With rev-vdW-DF2 on r2SCAN+rVV10 geometries, we obtain for one rhodium atom on an unsupported 1H-phase MoS2 monolayer with one sulfur vacancy on the upper side (remark: not checked against measurements) a crossing barrier from the upper face to the lower face, with the landed adatom as initial state of 4.75 eV and an E_b(bottom→top) through the sheet, referenced to the landing site of 3.12 eV.
Calculations on single Mg atom on freestanding pristine monolayer 1H-TaS2 with rev-vdW-DF2 (remark: not checked against measurements) yield an out-of-plane migration barrier through the layer from the landing site of 4.23 eV.
With RPBE on r2SCAN+rVV10 geometries, we obtain for single Mg atom on suspended single-layer 1T-ZrS2 with one V_S in the top face (remark: not checked against measurements) a crossing barrier from the upper face to the lower face, with the landed adatom as initial state of 2.10 eV and an E_b(bottom→top) through the sheet, referenced to the landing site of 2.06 eV.
With r2SCAN+rVV10, we obtain for Au adatom on a free-standing 1T-HfS2 monolayer with a nearest-neighbour S divacancy across the layer, one vacancy in the top and one in the bottom face (remark: not checked against measurements; leaving the opening costs more) an out-of-plane migration barrier through the layer from the landing site of 1.41 eV.
Calculations on one Y atom on free-standing monolayer 1H-TaS2 with two S vacancies, one in each face and as close as they can be with RPBE on rev-vdW-DF2 geometries (remark: not checked against measurements) yield an out-of-plane migration barrier through the layer from the landing site of 2.49 eV.
With r2SCAN+rVV10, we obtain for Li single atom on pristine InSe monolayer, free-standing (remark: not checked against measurements) an out-of-plane migration barrier through the layer from the landing site of 1.16 eV.
With rev-vdW-DF2 on r2SCAN+rVV10 geometries, we obtain for one Ga atom on a suspended graphene membrane with a four-atom pore made by removing one C and the three atoms bonded to it (remark: not checked against measurements) an out-of-plane migration barrier through the layer from the landing site of 2.34 eV.
Calculations on lone Pt atom on a substrate-free pristine 1T-TiS2 single layer with HSE06+rVV10 on r2SCAN+rVV10 geometries (remark: not checked against measurements) yield an out-of-plane migration barrier through the layer from the landing site of 1.94 eV.